r2SCAN meta-GGA run on YIrSi (Pnma) finished: volume per atom = 18 Å³ per atom
r2SCAN+U run on CaW2O(PO4)2 (Pnma) finished: volume per atom = 13 Å³ per atom
r2SCAN+rVV10 run on SnBi (Fmmm, #69) finished: volume per atom = 30 Å³ per atom
r2SCAN+rVV10 run on La8SiAs5 (I-4) finished: volume per atom = 28 Å³ per atom
r2SCAN meta-GGA run on VRh6Zn (P4/mmm, #123) finished: volume per atom = 14 Å³ per atom
r2SCAN+rVV10 run on La3BiPN (P2_1/m, #11) finished: volume per atom = 31 Å³ per atom
r2SCAN meta-GGA run on SrCaPd2Zn (Imm2, #44) finished: volume per atom = 23 Å³ per atom
r2SCAN meta-GGA run on Cu2ZnF8 (P4/mcc, #124) finished: volume per atom = 12 Å³ per atom